At the DFT-HSE06 level, the Zn_Si defect in 3C-SiC [F4̄3m] (3C polytype, charge -1, spin 1/2, about C3v symmetry, nucleus: Si with 4 C at 1.86 to 1.90 Å, 1.86 Å from the atom with the most spin, mean of 3 alike) (remark: the isotropic part lacks core polarization) shows a weakest principal silicon-29 hyperfine coupling of 24.8 MHz, a median-magnitude eigenvalue of A(²⁹Si) of 25.2 MHz and a largest-magnitude principal component of A(²⁹Si) of 26.6 MHz.
At the DFT-HSE06 level, the Hg_Si defect in β-Si₃N₄ (charge 0, spin 1, about Cs symmetry, nucleus: Si with 4 N at 1.71 to 1.73 Å, 1.73 Å from the atom with the most spin) (remark: the isotropic part lacks core polarization) shows a weakest principal silicon-29 hyperfine coupling of 13.5 MHz, a median-magnitude eigenvalue of A(²⁹Si) of 13.6 MHz and a largest-magnitude principal component of A(²⁹Si) of 14.0 MHz.
At the DFT-HSE06 level, a defect pair of vanadium in an interstitial position and a substitutional Au atom in diamond cubic Si [Fd3̄m] (charge +2, spin 1, about C2v symmetry, nucleus: Si with 4 Si at 2.35 to 2.36 Å, 4.8 Å from the atom with the most spin, mean of 2 alike) (remark: the isotropic part lacks core polarization) shows a weakest principal silicon-29 hyperfine coupling of -7.69 MHz, a median-magnitude eigenvalue of A(²⁹Si) of -10.2 MHz and a largest-magnitude principal component of A(²⁹Si) of -11.2 MHz.
At the DFT-HSE06 level, S on O's site next to interstitial H in alpha-quartz SiO2 [P3221] (charge 0, spin 1/2, about C1 symmetry, nucleus: Si with 3 O at 1.60 to 1.61 Å and 1 S at 2.08 Å, 2.91 Å from the atom with the most spin) (remark: this charge is never the stable one; the isotropic part lacks core polarization) shows a weakest principal silicon-29 hyperfine coupling of -5.86 MHz, a median-magnitude eigenvalue of A(²⁹Si) of -6.37 MHz and a largest-magnitude principal component of A(²⁹Si) of -11.4 MHz.